HSE06-D3//r2SCAN+rVV10 gives MeNHNH2 adsorbed on α-cristobalite SiO2(101) with 4.9 single silanols per nm² (coverage 0.61 per nm², intact) (remark: the same calculation in r2SCAN+rVV10 missed its lab check) an adsorption energy (negative if bound) of -1.00 eV.
rev-vdW-DF2//r2SCAN+rVV10 gives SiMe3(OMe) adsorbed on bare Si(100), with buckled dimers (p(2×2)) (coverage 0.85 per nm², intact) (remark: the same calculation in r2SCAN+rVV10 missed its lab check; at best metastable, as a reacted form is lower in r2SCAN+rVV10) an adsorption energy (negative if bound) of -1.23 eV.
RPBE//rev-vdW-DF2 predicts that NH₃* on Br-precovered Mo(110), 3.6 Br nm⁻² (A = 1.12 nm²) (remark: the same calculation in rev-vdW-DF2 missed its lab check on clean surfaces) has an adsorption energy (negative if bound) of -0.54 eV and a change in adsorption energy from the clean surface (positive if weaker) of 0.12 eV.
RPBE-D3//r2SCAN+rVV10 predicts that CO(ads) on surface-fluorinated α-phase Al₂O₃(0001) with 15.3 bridging F per 100 Å² (non-dissociative adsorption, θ = 0.73 nm⁻²) (remark: not checked against measurements) has an adsorption energy (negative if bound) of -0.12 eV.
r2SCAN+rVV10 gives AlMe2Cl adsorbed on bare amorphous HfO2 (non-dissociative adsorption, θ = 0.84 nm⁻²) (remark: not checked against measurements; one small patch, and a learned potential made the glass; counts from the monomer, though the vapour can be largely dimers) an adsorption energy (negative if bound) of -3.27 eV.
rev-vdW-DF2//r2SCAN+rVV10 gives H₂O₂/H/Si₀.₅Ge₀.₅(100)-(2×1) with 1 ML H, i.e. one H per surface dimer atom (non-dissociative adsorption, θ = 0.82 nm⁻²) (remark: not checked against measurements; one random arrangement of the alloy; at best metastable, as a reacted form is lower in r2SCAN+rVV10) an adsorption energy (negative if bound) of -0.27 eV.
rev-vdW-DF2//r2SCAN+rVV10 gives W(CO)6 adsorbed on Ge(100)-(2×1), with one Cl on each dimer atom (coverage 0.78 per nm², intact) (remark: not checked against measurements) an adsorption energy (negative if bound) of -0.32 eV.
RPBE-D3//r2SCAN+rVV10 gives adsorbed AsH₃ on β-Si₃N₄(0001) terminated with 6.0 F plus 6.0 NH per nm² (non-dissociative adsorption, θ = 0.67 nm⁻²) (remark: not checked against measurements) an adsorption energy (negative if bound) of -0.27 eV.
rev-vdW-DF2//r2SCAN+rVV10 predicts that OH on the clean rutile TiO₂(110) surface (non-dissociative adsorption, θ = 0.87 nm⁻²) (remark: not checked against measurements; a self-trapped state could be lower; the gap nearly closes, so it's sensitive to the cell and method; depends on the slab's thickness; a bond of the surface opens) has an adsorption energy (negative if bound) of -1.70 eV.
RPBE//rev-vdW-DF2 predicts that SiH₃N(CH₃)₂* on Si-terminated t-MoSi₂(112) (remark: the same calculation in rev-vdW-DF2 missed its lab check) has an adsorption energy (negative if bound) of -0.22 eV and a formation energy (against CH4(g), NH3(g), SiH4(g) and H2(g)) of 1.91 eV.
vdW-DF2 predicts that InMe3 adsorbed on W(110), with half a layer of O in threefold hollows (2×1) (non-dissociative adsorption, θ = 0.88 nm⁻²) (remark: not checked against measurements; at best metastable, as a reacted form is lower in r2SCAN+rVV10) has an adsorption energy (negative if bound) of -0.69 eV.
rev-vdW-DF2 predicts that the O₃ adsorbate on Ir(111) with an existing adlayer of 1.2 C5H4Me per nm² (A = 1.61 nm²) (remark: this method missed its lab check on clean surfaces; an adsorbed state may be short-lived; it may split as it lands) has an adsorption energy (negative if bound) of -2.88 eV.
RPA@PBEsol//r2SCAN+rVV10 gives HCl adsorbed on a freestanding MoS₂ monolayer with one S vacancy per 16 top-layer S sites (non-dissociative adsorption, θ = 0.72 nm⁻²) (remark: not checked against measurements) an adsorption energy (negative if bound) of -0.15 eV.
vdW-DF2 predicts that GaMe3 adsorbed on TiN(111), with a full layer of O in the places of the next N (coverage 1.08 per nm², intact) (remark: not checked against measurements; an idealized termination; at best metastable, as a reacted form is lower in r2SCAN+rVV10) has an adsorption energy (negative if bound) of -0.53 eV.
r2SCAN+rVV10 predicts that TaF₅ on (1×1)-H/Ru(0001), H at fcc sites (non-dissociative adsorption, θ = 0.99 nm⁻²) (remark: not checked against measurements; counts from the monomer, though the vapour can be largely dimers) has an adsorption energy (negative if bound) of -0.43 eV.